{"formula": "4H-SiC", "case": "sheared by +3.6% between the [1-100] and [0001] axes", "xc": "rMGGAC", "hole mass (harmonic mean over directions) [m_e]": 0.616, "measured": "unstrained SiC (4H, P63mc): hole mass = 1 m_e (300 K)"}
{"formula": "CdGe2Br6", "sg": "C2/m", "case": "at the lattice parameters of PbGe2Br6", "xc": "r²SCAN+rVV10", "hole mass (harmonic mean over directions) [m_e]": 1.207, "median energy of the optical transitions [eV]": 5.484}
{"formula": "B6NP5", "sg": "Pmm2", "case": "(001) plane strained biaxially by -1.5%", "xc": "TASK", "hole mass (harmonic mean over directions) [m_e]": 0.300, "median energy of the optical transitions [eV]": 7.177}
{"formula": "BaBiPO6", "sg": "P312", "xc": "mBJ", "remark": "doubtful", "hole mass (harmonic mean over directions) [m_e]": 5.559}
{"formula": "InAl5P2As4", "sg": "P3m1", "case": "pressurized to 2 GPa", "xc": "MS1", "hole mass (harmonic mean over directions) [m_e]": 0.294}
{"formula": "Pb3In2O6", "sg": "I4/mmm", "xc": "PBEsol", "hole mass (harmonic mean over directions) [m_e]": 1.184, "median energy of the optical transitions [eV]": 4.455}
{"formula": "Pb4ZnSe4Te", "sg": "Cm", "case": "on the lattice of Pb4SnSe4Te", "xc": "LAK", "hole mass (harmonic mean over directions) [m_e]": 0.434}
{"formula": "Mg4SnSe5", "sg": "R-3m", "case": "sheared by +1.12% between the [0001] and [11-20] axes", "xc": "PBEsol", "hole mass (harmonic mean over directions) [m_e]": 0.593, "energy relative to the unstrained cell [meV/atom]": 0.364, "shear stress [GPa]": 0.483}
{"formula": "Mg2NbN3", "sg": "Cmce", "xc": "PBEsol", "hole mass (harmonic mean over directions) [m_e]": 1.624}
{"formula": "ScGaO3", "sg": "C2/c", "xc": "SCAN+rVV10", "hole mass (harmonic mean over directions) [m_e]": 2.281}
{"formula": "GaAlSTeSe", "sg": "P1", "case": "-1.5% biaxial strain in the (100) plane", "xc": "PBEsol", "hole mass (harmonic mean over directions) [m_e]": 0.469, "median energy of the optical transitions [eV]": 4.771, "energy relative to the unstrained cell [meV/atom]": 3.127, "mean in-plane stress, positive in tension [GPa]": -1.189}
{"formula": "C6H14Se5", "sg": "C2", "case": "pressurized to 3 GPa", "xc": "HSE06+D3", "remark": "doubtful", "hole mass (harmonic mean over directions) [m_e]": 1.271}
{"formula": "Fr4K2ICl5", "sg": "P-3m1", "xc": "r²SCAN", "hole mass (harmonic mean over directions) [m_e]": 1.827}
{"formula": "LiCuZnHfS4", "sg": "P222", "case": "+2% uniaxial strain along [010], other dimensions held", "xc": "r²SCAN", "hole mass (harmonic mean over directions) [m_e]": 1.468, "energy relative to the unstrained cell [meV/atom]": 1.591, "uniaxial stress, positive in tension [GPa]": 1.404}
{"formula": "C6H4ClNO2", "sg": "P-1", "xc": "rVV10", "remark": "doubtful", "hole mass (harmonic mean over directions) [m_e]": 3.801}
{"formula": "CdZn5Se4Te2", "sg": "P31m", "case": "(0001) plane strained biaxially by +1.6%, remaining dimensions unchanged", "xc": "LDA", "hole mass (harmonic mean over directions) [m_e]": 0.197}
{"formula": "wurtzite MgTe", "sg": "P63mc", "xc": "LDA", "hole mass (harmonic mean over directions) [m_e]": 0.437}
{"formula": "Ba3HfMn2O9", "sg": "P-3m1", "case": "sheared by +4.5% between the [0001] and [11-20] axes", "xc": "PBEsol", "remark": "doubtful", "hole mass (harmonic mean over directions) [m_e]": 2.489}
{"formula": "CuBS2", "sg": "P2_1", "case": "under uniaxial strain of +1.5% in the [001] direction", "xc": "PBEsol", "hole mass (harmonic mean over directions) [m_e]": 1.360, "energy relative to the unstrained cell [meV/atom]": 1.508, "uniaxial stress, positive in tension [GPa]": 2.177}
{"formula": "AsS2", "sg": "C2/m", "case": "+1% uniaxial strain along [010]", "xc": "vdW-DF-C09", "hole mass (harmonic mean over directions) [m_e]": 0.376}
{"formula": "Sr2UCdO6", "sg": "Fm-3m", "xc": "r²SCAN+D3(BJ)", "remark": "doubtful", "hole mass (harmonic mean over directions) [m_e]": 1.115}
{"formula": "InSc2Al4N7", "sg": "R3m", "case": "-2% biaxial strain in the (0001) plane", "xc": "r²SCAN", "hole mass (harmonic mean over directions) [m_e]": 0.761, "energy relative to the unstrained cell [meV/atom]": 12.22, "mean in-plane stress, positive in tension [GPa]": -7.990}
{"formula": "Pb2Ti4O9F2", "sg": "C2/m", "xc": "r²SCAN", "hole mass (harmonic mean over directions) [m_e]": 2.116}
{"formula": "Ba3RhC3N3", "sg": "P63/m", "xc": "r²SCAN", "hole mass (harmonic mean over directions) [m_e]": 1.411}
{"formula": "half-Heusler NbIrGe", "sg": "F-43m", "xc": "WC", "remark": "doubtful", "hole mass (harmonic mean over directions) [m_e]": 0.615}
{"formula": "Pb2CdBeS4", "sg": "P3m1", "xc": "PBEsol", "hole mass (harmonic mean over directions) [m_e]": 1.014}
{"formula": "C8H8Br4", "sg": "P2_1/c", "case": "pressurized to 0.5 GPa", "xc": "rVV10", "hole mass (harmonic mean over directions) [m_e]": 1.403}
{"formula": "C16F8I2", "sg": "P2_1/c", "case": "pressurized to 2 GPa", "xc": "HSE06+D3(BJ)", "remark": "doubtful", "hole mass (harmonic mean over directions) [m_e]": 2.516}
{"formula": "InS", "sg": "Pnnm", "case": "under uniaxial strain of +1% in the [001] direction", "xc": "PBEsol+D3(BJ)", "hole mass (harmonic mean over directions) [m_e]": 0.662}
{"formula": "HZn2PO5", "sg": "P-1", "xc": "mBJ", "remark": "doubtful", "hole mass (harmonic mean over directions) [m_e]": 4.187}
{"formula": "PbCdS2", "sg": "P3m1", "case": "pressurized to 0.5 GPa", "xc": "r²SCAN", "remark": "doubtful", "hole mass (harmonic mean over directions) [m_e]": 0.698}
{"formula": "C22H2F10O2Se3", "sg": "P-1", "xc": "r²SCAN+D3(BJ)", "hole mass (harmonic mean over directions) [m_e]": 7.100}